Task: estimate the hybrid DFT (HSE06) result for O-deficient site (V_O) with 2 H added, close to the a-Al2O3/a-InGaZnO4 interface (a-Al2O3 side of interface 1, d = 5.1 Å) (remark: one site in one model; a nearby site is lower; a lower state of another sort isn't counted; a lower structure may be missing; not checked against measurements).
Answer: binding energy (positive if bound) relative to 2 separate atoms of interstitial H 5.2 Å into the amorphous Al2O3 (Fermi level at the CBM of amorphous InGaZnO4) 0.49 eV